LAK on r2SCAN geometries predicts that an O atom (bonded to 3 Ga at 1.85 to 1.90 Å) in amorphous In-Ga-O with In:Ga = 1:5 (defect-free, melt-quenched sample 5) (remark: such values missed their lab check; a learned potential made the glass) has a ¹⁷O quadrupolar coupling constant C_Q of 3.73 MHz.
LAK on r2SCAN geometries predicts that an O atom (bonded to 1 Ga and 3 Zn; 2.75 Å from the defect) at an O vacancy with one H 2.2 Å away (charge -1; as H on metal; the missing O was bonded to 1 Ga and 3 Zn; the metals nearest to the vacant site are Ga at 1.5 Å, Zn at 1.7 Å, Zn at 1.8 Å, Zn at 2.0 Å and Ga at 3.3 Å) in amorphous Ga-Zn-O with Ga:Zn = 1:1 (remark: such values missed their lab check; a learned potential made the glass; metals trap two of the electrons) has a ¹⁷O quadrupolar coupling constant C_Q of 2.07 MHz.
LAK on r2SCAN geometries predicts that an O atom (bonded to 3 In and 1 Ga; 2.62 Å from the defect) at an O vacancy holding two H (charge +2; as one H on metal and a hydroxyl; the missing O was bonded to 3 In and 1 Ga; nearest metals In at 2.1 Å, Ga at 2.2 Å, In at 2.2 Å, In at 2.5 Å and In at 3.4 Å) in amorphous In-Ga-O with In:Ga = 3:1 (remark: such values missed their lab check; a learned potential made the glass) has a ¹⁷O quadrupolar coupling constant C_Q of -2.28 MHz.
r2SCAN with semicore states gives an O atom (bonded to 3 In at 2.04 to 2.17 Å) in amorphous In-Zn-O with In:Zn = 2:1 (defect-free, melt-quenched sample 7) (remark: such values missed their lab check; a learned potential made the glass) a ¹⁷O quadrupolar coupling constant C_Q of 2.86 MHz.
HSE06 on r2SCAN geometries predicts that an O atom (bonded to 1 In and 3 Ga; 3.65 Å from the defect) at interstitial H (charge -1; as H on metal; nearest metals Ga at 1.5 Å, Ga at 1.9 Å, Ga at 2.8 Å, In at 3.0 Å and Ga at 3.1 Å) in amorphous In-Ga-O with In:Ga = 1:2 (remark: such values missed their lab check; a learned potential made the glass; usually not the lowest form at this charge) has a ¹⁷O quadrupolar coupling constant C_Q of -2.57 MHz.
LAK on r2SCAN geometries gives an O atom (bonded to 2 In and 1 Zn; to 3 In and 1 Zn without the defect; 1.43 Å from the defect) at interstitial H (charge -1; as a hydroxyl; nearest metals Zn at 2.5 Å, In at 2.5 Å, In at 2.7 Å, In at 2.8 Å and In at 3.0 Å) in amorphous 4:1:1 indium-gallium-zinc oxide (remark: such values missed their lab check; a learned potential made the glass; metals trap two of the electrons, and in HSE06 such forms are almost never as stable as charge +1; includes a lasting rearrangement of the glass) a ¹⁷O quadrupolar coupling constant C_Q of 3.69 MHz.
HSE06 on r2SCAN geometries gives an O atom (bonded to 2 In and 1 Ga; 2.79 Å from the defect) at interstitial H (charge -1; as H on metal; nearest metals In at 1.7 Å, Ga at 2.7 Å, In at 2.8 Å, Ga at 2.8 Å and Ga at 3.4 Å) in amorphous In-Ga-O with In:Ga = 1:1 (remark: such values missed their lab check; a learned potential made the glass; usually not the lowest form at this charge) a ¹⁷O quadrupolar coupling constant C_Q of 5.23 MHz.
LAK on r2SCAN geometries gives an O atom (bonded to 3 In and 1 Zn; to 4 In and 1 Zn without the defect; 2.77 Å from the defect) at an O vacancy holding one H (charge -1; as H on metal; the missing O was bonded to 4 In; nearest metals In at 1.5 Å, In at 2.1 Å, In at 2.2 Å, In at 2.5 Å and Zn at 3.7 Å) in amorphous In-Ga-Zn oxide (In:Ga:Zn = 5:1:6) (remark: such values missed their lab check; a learned potential made the glass; it may ionize in a larger cell; metals trap two of the electrons, and in HSE06 such forms are almost never as stable as charge +1) a ¹⁷O quadrupolar coupling constant C_Q of 2.00 MHz.
HSE06 on r2SCAN geometries predicts that an O atom (bonded to 3 Ga; 3.23 Å from the defect) at interstitial H (charge -1; as H on metal; nearest metals Ga at 1.6 Å, Ga at 1.8 Å, Ga at 3.3 Å, Ga at 3.3 Å and Ga at 3.4 Å) in Ga2O3 in the amorphous state (remark: such values missed their lab check; a learned potential made the glass; usually not the lowest form at this charge) has a ¹⁷O quadrupolar coupling constant C_Q of 3.53 MHz.
LAK on r2SCAN geometries predicts that an O atom (bonded to 1 In and 2 Ga at 1.87 to 2.18 Å) in amorphous In-Ga oxide (In:Ga = 2:1) (defect-free, quenched sample 6) (remark: such values missed their lab check; a learned potential made the glass) has a ¹⁷O quadrupolar coupling constant C_Q of 5.51 MHz.
DFT (r2SCAN) gives an O atom (bonded to 2 In and 1 Ga; 2.67 Å from the defect) at an O vacancy holding two H (charge 0; as two H on metals; the missing O was bonded to 1 In and 2 Ga; nearest metals In at 1.9 Å, Ga at 2.0 Å, Ga at 2.5 Å, Ga at 3.2 Å and Ga at 3.6 Å) in amorphous 2:3:1 indium-gallium-zinc oxide (remark: such values missed their lab check; a learned potential made the glass; includes a lasting rearrangement of the glass) a ¹⁷O quadrupolar coupling constant C_Q of 4.50 MHz and an asymmetry parameter η of the electric field gradient tensor of 0.78.
LAK on r2SCAN geometries predicts that an O atom (bonded to 4 In; 3.03 Å from the defect) at an O vacancy holding one H (charge +1; as H on metal; the missing O was bonded to 2 In and 1 Zn; nearest metals Zn at 1.9 Å, In at 2.2 Å, In at 2.5 Å, Zn at 3.2 Å and In at 3.2 Å) in amorphous In-Zn-O with In:Zn = 5:1 (remark: such values missed their lab check; a learned potential made the glass; the sign means little, as η is near 1) has a ¹⁷O quadrupolar coupling constant C_Q of 1.96 MHz.
HSE06 on r2SCAN geometries gives an O atom (bonded to 2 Ga and 1 Zn; 2.68 Å from the defect) at an O vacancy holding two H (charge 0; as two H on metals; the missing O was bonded to 3 Ga; nearest metals Ga at 1.7 Å, Ga at 1.9 Å, Ga at 2.3 Å, Ga at 3.3 Å and Ga at 3.4 Å) in amorphous Ga-Zn oxide (Ga:Zn = 5:1) (remark: such values missed their lab check; a learned potential made the glass) a ¹⁷O quadrupolar coupling constant C_Q of 5.74 MHz.
HSE06 on r2SCAN geometries predicts that an O atom (neighbours Ga at 1.88 Å (which has 4 O), Zn at 1.97 Å (4 O), In at 2.05 Å (5 O); 2.72 Å from the defect) at an O vacancy (charge 0; the missing O was bonded to 1 In and 2 Ga; nearest metals Ga at 1.5 Å, In at 1.9 Å, Ga at 2.2 Å, Ga at 3.4 Å and Ga at 3.5 Å) in amorphous 3:2:1 indium-gallium-zinc oxide (remark: such values missed their lab check; a learned potential made the glass) has a ¹⁷O quadrupolar coupling constant C_Q of -4.44 MHz and an asymmetry parameter η of the electric field gradient tensor of 0.87.
LAK on r2SCAN geometries predicts that an O atom (neighbours Ga at 1.84 Å (which has 4 O), Zn at 1.96 Å (4 O), Zn at 2.02 Å (4 O), Ga at 2.12 Å (4 O); 2.95 Å from the defect) at an O vacancy holding one H (charge +1; as H on metal; the missing O was bonded to 2 Ga and 1 Zn; nearest metals Zn at 1.9 Å, Ga at 2.0 Å, Ga at 2.4 Å, Zn at 3.2 Å and Ga at 3.3 Å) in amorphous Ga-Zn oxide (Ga:Zn = 1:2) (remark: such values missed their lab check; a learned potential made the glass) has a ¹⁷O quadrupolar coupling constant C_Q of -1.66 MHz and an asymmetry parameter η of the electric field gradient tensor of 0.65.
r2SCAN with semicore states predicts that an O atom (bonded to 1 In, 1 Ga and 2 Zn at 1.83 to 2.26 Å) in amorphous 2:1:1 indium-gallium-zinc oxide (defect-free, melt-quenched sample 8) (remark: such values missed their lab check; a learned potential made the glass) has a ¹⁷O quadrupolar coupling constant C_Q of 3.43 MHz.